Calculations on PdPt2Zn2O8 (C2) with hybrid DFT (HSE06) (remark: doubtful: it includes the strain energy of another functional's geometry) yield an energy relative to the composition-weighted average of Pd<sub>3</sub>Zn<sub>2</sub>O<sub>8</sub> and Pt<sub>3</sub>Zn<sub>2</sub>O<sub>8</sub> in their C2/m forms of -0.933 meV per atom.